{"formula": "wolframite-type GaNbO4", "xc": "DFT (r2SCAN)", "elastic constant (C11) [GPa]": 327, "elastic constant (C12) [GPa]": 170, "elastic constant (C13) [GPa]": 176, "elastic constant (C22) [GPa]": 314, "elastic constant (C23) [GPa]": 132, "elastic constant (C33) [GPa]": 362}
{"formula": "Ba(O2)5", "sg": "P4/mcc", "xc": "r2SCAN+rVV10", "formation energy [eV/atom]": -0.47}